{"formula": "(001) BaGe2Mn2 surface", "sg": "#139", "xc": "r2SCAN", "WF [eV]": 1.60}
{"formula": "(100) AsFeSe surface", "sg": "#14", "case": "ISPIN = 1", "xc": "r2SCAN", "WF [eV]": 4.99}
{"formula": "(103) FeNiSi4 surface", "sg": "#141", "case": "ISPIN = 1", "xc": "r2SCAN", "WF [eV]": 4.80}
{"formula": "holmium dodecaboride (HoB12)", "sg": "#225", "case": "(110)-oriented surface", "xc": "r2SCAN", "WF [eV]": 3.64, "observed": "HoB12 (phase not stated): work function = 4.43 eV (compact sample, effective value at 1900 K, thermionic emission)"}